Calculated properties

| formula | case | method | remark | result |
|---|---|---|---|---|
| LiNbO3-type TaLiO3 | B interstitial (B_i), dopant-favourable growth limit, μ_B − μ_B(elemental) = -0.62 eV | r²SCAN with HSE06 band edges | a lower state may be missing; not checked against measurements | E_f(q = +3, EF = E_VBM) -10.18 eV; E_f(q = +1, EF = E_VBM) -0.94 eV; E_f(q = 0, EF = E_VBM) 4.37 eV; E_f(q = -1, EF = E_VBM) 9.07 eV; ΔHf (EF = E_VBM + Eg/2) -2.03 eV |
| otherwise H-covered Si(110) | band of the bend of SiH bonded to Ge and two Si (2 modes per cell) at the reacting site after the step SiH2Cl* → SiH* + HCl(g) (at two bonded surface atoms (Ge-SiH2Cl and Ge-H)), 1.3 nm² cell | DFT-PBEsol | the product may have lower forms | intensity-weighted centroid of the harmonic frequencies 596 cm^-1 |
| isolated system of one neutral potassium atom and one neutral tellurium atom | state: lowest found, ratio: interaction energy / unscreened nuclear repulsion energy | scalar-relativistic r²SCAN | not checked against measurements | screening function of the repulsive pair potential at 1.2 Å 0.00710; screening function of the repulsive pair potential at 1.3 Å 0.00526; screening function of the repulsive pair potential at 1.4 Å 0.00388; screening function of the repulsive pair potential at 1.5 Å 0.00286; screening function of the repulsive pair potential at 1.6 Å 0.00212; screening function of the repulsive pair potential at 1.8 Å 0.00114 |
| gaseous V(NHMe)4 | - | PBE0-D3(BJ) | - | dipole moment of the molecule, μ 0.00 D; ε_HOMO -5.99 eV; calculated ε_LUMO − ε_HOMO 5.30 eV; ZPE 566.0 kJ/mol; S°_298 500 J/(mol K); harmonic IR peak position of the most intense band 2994 cm^-1 |
| the gas-phase dissociative electron attachment e⁻ + ReOCl → ReO + Cl⁻ | - | PBE0-D3(BJ)//ωB97X-D3(BJ) | not checked against measurements; a ground state's spin is unsure; lacks the spin-orbit correction | thermochemical threshold Eth(0 K) 1.16 eV |
| isolated system of one neutral zinc atom and one neutral lead atom | lowest-lying state found, central collision (b = 0), energy in the centre-of-mass frame | scalar-relativistic MP2 | not checked against measurements; lacks spin-orbit coupling, which matters here | minimum approach distance at an energy of 1 eV 2.095 Å; minimum approach distance at an energy of 3 eV 1.920 Å; minimum approach distance at an energy of 10 eV 1.672 Å; minimum approach distance at an energy of 30 eV 1.427 Å; minimum approach distance at an energy of 100 eV 1.159 Å |
| *AlH3Br + *TiBr3 → *TiHBr3 + *AlH2Br on Al-terminated Al3Ti(110) | - | optB88-vdW//rev-vdW-DF2 | this method puts whole depositions too far uphill; the program warned about an electronic state | ΔE_rxn (species adsorbed separately) -0.48 eV |
| Co overlayer of adatoms on Si-terminated CoSi2(111) | supercell area of 1.12 nm² | r²SCAN+rVV10//rev-vdW-DF2 | not checked against measurements | adsorbate formation energy averaged over the layer, 0.9 nm⁻², taking Co(s) as the zero of energy for Co -0.29 eV |